Calculated properties

[r²SCAN] Ga-site Ti with added H close to the a-HfO2/a-InGa3Zn2O8 interface, 3.0 Å into the a-InGa3Zn2O8 from interface 1 (remark: one site in one model; includes a wider rearrangement of the stack; not checked against measurements): binding energy versus interstitial H 4.9 Å into amorphous InGa3Zn2O8, positive if bound, p-type limit with EF at the a-InGa3Zn2O8 VBM = 0.05 eV, binding energy (positive if bound) relative to interstitial H 4.9 Å into the amorphous InGa3Zn2O8, Fermi level at mid-gap of amorphous InGa3Zn2O8 = 0.05 eV, H binding energy relative to interstitial H 4.9 Å into a-InGa3Zn2O8, positive if bound, EF at the CBM of a-InGa3Zn2O8 = 0.05 eV